DFT results

When a C atom (bonded to 3 H and C; one of 3 alike) of intact adsorbed AlEt3 on amorphous SiO2 with 4.1 Si-CH3 per nm² (coverage 0.69 per nm²) is calculated with HSE06 ΔSCF on r2SCAN+rVV10 geometries (remark: not checked against measurements; one small patch, and a learned potential made the glass; at best metastable, as a reacted form is lower), the shift in carbon 1s binding energy from that of carbon bonded to 3 H and one C in the gas-phase AlEt3 monomer is -1.53 eV. When a C atom (in C4H10Ga; bonded to 3 H and C; one of 2 alike) of reacted GaEt3 (split into C4H10Ga (on Si) and C2H5 (on Si)) on bare Si(100), with buckled dimers (p(2×2)) (coverage 0.85 per nm²) is calculated with PBEsol ΔSCF on r2SCAN+rVV10 geometries (remark: not checked against measurements; other products may be lower), the C 1s BE shift from TEGa vapor (reference atom: C bonded to 3 H and C) is -0.87 eV. When a C atom (bonded to 3 H and N; one of 8 alike) of intact adsorbed Ti(NMe2)4 on Ru(0001)-p(2×2)-O (θ = 1/4, hcp sites) (adsorbate coverage of 0.99 per nm²) is calculated with RPBE ΔSCF on r2SCAN+rVV10 geometries (remark: not checked against measurements), the C 1s BE shift vs. C bonded to 3 H and N in Ti(NMe2)4(g) (adsorbate-free surface WF added) is -0.59 eV. When a C atom (bonded to N and 3 C; one of 2 alike) of intact adsorbed SiH2(NHtBu)2 on (-111)-oriented monoclinic HfO2 after surface hydroxylation (2.3 × 10¹⁴ terminal and 2.3 × 10¹⁴ bridging OH groups/cm²) (adsorbate coverage of 0.76 per nm²) is calculated with HSE06 ΔSCF on r2SCAN+rVV10 geometries (remark: not checked against measurements), the core-level C 1s binding-energy shift (relative to C bonded to N and 3 C in gaseous SiH2(NHtBu)2) is -0.68 eV. When a C atom (bonded to 3 H and Al; one of 2 alike) of intact adsorbed AlHMe2 on amorphous Al2O3 surface at a coverage of 7.2 OH per nm² (adsorbate coverage of 0.90 per nm²) is calculated with PBEsol ΔSCF on r2SCAN+rVV10 geometries (remark: not checked against measurements; one small patch, and a learned potential made the glass; the surface is metastable, as it has a lower form; a bond of the surface opens), the core-level C 1s binding-energy shift (relative to C bonded to 3 H and Al in gaseous AlHMe2) is -1.48 eV.